DFT results

r2SCAN run on HfV₂ (I4₁22) finished: V-site μ_spin magnitude (incl. SOC) = 1.06 μB
r2SCAN run on ScNi₂As₂ (P4/nmm) finished: unscreened Drude plasma frequency ħω_p = 3.05 eV, smallest principal Drude plasma energy ħω_p = 2.31 eV, energy of the lowest-lying plasmon = 18.92 eV, negative of the ratio of the real to the imaginary part of the permittivity at 633 nm = 0.21, solar absorptance at zero transmittance = 44 %, visible light transmittance of a 10 nm film = 27 %
r²SCAN+U run on KAg₂FeV₂O₈ (P3̄) finished: V_zz(Fe) = -0.69 ×10²¹ V/m², asymmetry parameter of the electric field gradient at Fe = 0.05, V_zz(V) = -1.43 ×10²¹ V/m², asymmetry parameter of the electric field gradient at V = 0.01, magnitude of the V quadrupole coupling constant = 1.80 MHz, highest nuclear quadrupole resonance frequency of vanadium = 0.386 MHz
r2SCAN run on LiAu₅ (Cmmm) finished: average interband ε₂ between 800 and 2500 nm = 35
HSE06 run on K₂Fe(SO₄)₂·2H₂O (P1̄) finished: computed minimum direct energy gap = 4.35 eV
r2SCAN run on LaY₂Ag (P4/mmm) finished: d ln μ/d ln V of the magnetic moment μ = 0.36, incompressibility K = 43.6 GPa
r2SCAN run on Fe₂MnAl (P4/mmm) finished: absorption cross section per unit volume of a small sphere in water from 400 to 700 nm = 16 μm²/μm³, absorption cross section per unit volume of a small sphere in water from 700 to 1350 nm = 4.0 μm²/μm³
r2SCAN run on AgInGa₆ (Pmm2) finished: average Bader volume of Ag = 20.1 Å^3, average Bader volume of In = 21.9 Å^3, average Bader volume of Ga = 18.4 Å^3